crystal; symmetry; system; theory; result
Ni6Cu5Al; #71; -; PET-OMat-S (machine-learned potential); "modulus of rigidity (Hill average) 64.58 GPa; VRH-averaged elastic modulus E 172.4 GPa; Poisson's ratio (Hill) 0.335; polycrystalline longitudinal sound velocity 5.521 km s⁻¹; transverse elastic wave velocity in the polycrystal 2.752 km s⁻¹; Θ_D (elastic) 409.6 K"
Nb2TiMo; #123; on the lattice of Nb2WMo; PET-OMat-S (machine-learned potential); "modulus of rigidity (Hill average) 24.36 GPa; VRH-averaged elastic modulus E 69.73 GPa; elastic stiffness constant C11 250.1 GPa; elastic stiffness constant C12 130.9 GPa; elastic stiffness constant C13 136.9 GPa; elastic stiffness constant C33 214.8 GPa"
Cu5Al3; #156; -; DFT-r2SCAN; "modulus of rigidity (Hill average) 46.10 GPa; VRH-averaged elastic modulus E 123.4 GPa; elastic stiffness constant C11 180.1 GPa; elastic stiffness constant C12 106.3 GPa; elastic stiffness constant C13 83.82 GPa; elastic stiffness constant C33 244.6 GPa"
Co13Fe3; Amm2; -; MEAM (force field); "modulus of rigidity (Hill average) 76.37 GPa; VRH-averaged elastic modulus E 203.4 GPa; Poisson's ratio (Hill) 0.331; polycrystalline longitudinal sound velocity 5.929 km s⁻¹; transverse elastic wave velocity in the polycrystal 2.977 km s⁻¹; Θ_D (elastic) 443.7 K"
HfMo8; I4/mmm; -; PET-OMat-S (machine-learned potential); "modulus of rigidity (Hill average) 96.74 GPa; VRH-averaged elastic modulus E 253.9 GPa; elastic stiffness constant C11 381.3 GPa; elastic stiffness constant C12 148.6 GPa; elastic stiffness constant C13 143.4 GPa; elastic stiffness constant C33 399.4 GPa"
YAg4Ga; #65; -; PET-OMat-S (machine-learned potential); "modulus of rigidity (Hill average) 26.32 GPa; VRH-averaged elastic modulus E 70.80 GPa; Poisson's ratio (Hill) 0.345; polycrystalline longitudinal sound velocity 3.705 km s⁻¹; transverse elastic wave velocity in the polycrystal 1.802 km s⁻¹; Θ_D (elastic) 221.5 K"
CdGa4Sb4Se; #160; -; PET-MAD-S 1.6 (machine-learned potential); "modulus of rigidity (Hill average) 25.90 GPa; VRH-averaged elastic modulus E 65.83 GPa; elastic stiffness constant C11 86.76 GPa; elastic stiffness constant C12 29.93 GPa; elastic stiffness constant C13 25.56 GPa; elastic stiffness constant C33 95.48 GPa"
Ir7Pd2; #189; on the lattice of Ni7Pd2; PET-OMat-S (machine-learned potential); "modulus of rigidity (Hill average) 209.8 GPa; VRH-averaged elastic modulus E 576.1 GPa; elastic stiffness constant C11 1108 GPa; elastic stiffness constant C12 676.4 GPa; elastic stiffness constant C13 506.1 GPa; elastic stiffness constant C33 1225 GPa"
HfMo2Sn; #11; -; PET-OMat-S (machine-learned potential); "modulus of rigidity (Hill average) 52.29 GPa; VRH-averaged elastic modulus E 141.0 GPa; Poisson's ratio (Hill) 0.348; polycrystalline longitudinal sound velocity 4.567 km s⁻¹; transverse elastic wave velocity in the polycrystal 2.204 km s⁻¹; Θ_D (elastic) 277.1 K"
Na6CdSn2; #12; -; MACE-MPA-0 (machine-learned potential); "modulus of rigidity (Hill average) 6.57 GPa; VRH-averaged elastic modulus E 17.44 GPa; Poisson's ratio (Hill) 0.328; polycrystalline longitudinal sound velocity 2.906 km s⁻¹; transverse elastic wave velocity in the polycrystal 1.470 km s⁻¹; Θ_D (elastic) 158.6 K"
Ti4SnS10; #12; -; PET-OMAD-S+D3(BJ) (machine-learned potential); "modulus of rigidity (Hill average) 34.55 GPa; VRH-averaged elastic modulus E 85.29 GPa; Poisson's ratio (Hill) 0.234"
TiAg; #123; -; PET-OMat-S (machine-learned potential); "modulus of rigidity (Hill average) 32.07 GPa; VRH-averaged elastic modulus E 87.12 GPa; elastic stiffness constant C11 121.2 GPa; elastic stiffness constant C12 90.87 GPa; elastic stiffness constant C13 88.28 GPa; elastic stiffness constant C33 150.5 GPa"